First-principles data

r²SCAN gives the 193Ir Mössbauer spectrum of orthorhombic GeIrSc (Pnma) a Mössbauer quadrupole splitting of iridium of -2.31 mm/s, a principal component of the electric field gradient at the iridium site of -14.0 ×10²¹ V/m² and an iridium electric field gradient (EFG) asymmetry parameter of 0.66.
r²SCAN predicts that the 197Au Mössbauer spectrum of MnAg3Au4 (I4/mmm) has a Mössbauer quadrupole splitting of gold of 0.49 mm/s, a principal component of the electric field gradient at the gold site of 4.15 ×10²¹ V/m² and a gold electric field gradient (EFG) asymmetry parameter of 0.82.